With r2SCAN, we obtain for the strontium calcium phosphide SrCa2P2 [P-3m1] a C13 of 29.71 GPa, a C33 of 53.54 GPa, a C44 of 35.76 GPa, a Poisson's ratio (Voigt–Reuss–Hill average) of 0.259, an isotropic aggregate V_P of 5.402 km/s and a S-wave velocity of the polycrystalline material of 3.079 km/s. With MVS, we obtain for LiTaIrIn [F-43m] an electron effective mass of 0.49 m_0. With PET-OMat-S (machine-learned potential), we obtain for the Co-Cu-Ga compound CoCuGa2 [I-4m2] (remark: without LO-TO splitting) an ω_max(Γ) of 224 1/cm. With r2SCAN, we obtain for the Ir-Cu-Al compound Ir2Cu3Al3 [P-62m] an ab-plane electron-phonon resistivity at 300 K of 12.70 μΩ·cm, a phonon contribution to the c-axis resistivity at 300 K of 14.68 μΩ·cm, a λ_e-ph of 0.301 and an electron mean free path at 300 K of 11.28 nm.